With optB88-vdW, we obtain for BaMgAl2Si (Imm2) a density of states within about 0.2 eV of the Fermi level of 0.263 states/eV per atom.